Calculated properties

RaSc2O4 in Pnma | DFT-r2SCAN | formation energy: -3.4 eV per atom
Cd5P2I4 in Cm | r2SCAN+rVV10 | shear modulus: 10 GPa | Young's modulus: 27 GPa